Formula, Case, Method, Remark, Result
zincblende silicon carbide, "aluminum atom occupying a carbon lattice site (Al_{C}), charge state +3, 2 unpaired electrons, off-site Al resembling a vacancy-interstitial pair, free-carrier scattering neglected", HSE06 (partly with r2SCAN force constants) + T-matrix and Boltzmann transport, "the same calculation in r2SCAN missed its lab check on dopants that give free carriers; the defect's scattering is probably a little low; leaves out scattering by the defect's spin or reorientation; may not be converged in the phonon mesh; from a small supercell, whose images affect the defect strongly", lattice thermal conductivity at 300 K (1e17 defects/cm³) 537 W/(m K); lattice thermal conductivity at 300 K (1e18 defects/cm³) 505 W/(m K); lattice thermal conductivity at 300 K (1e19 defects/cm³) 369 W/(m K); lattice thermal conductivity at 300 K (1e20 defects/cm³) 177 W/(m K)
rocksalt magnesium oxide, "boron atom occupying a magnesium lattice site (B_{Mg}), net charge +1, off-centre B in the optimised geometry", PBEsol, -, distance from B to O (the 3 nearest O among the neighbors of B and of its starting site) 1.42 Å; stretching force constant between B and O (the 3 nearest O among the neighbors of B and of its starting site) 18.3 eV/Å²; distance from B to O (the 4th to 6th nearest O among the neighbors of B and of its starting site) 2.81 Å; stretching force constant between B and O (the 4th to 6th nearest O among the neighbors of B and of its starting site) -1.8 eV/Å²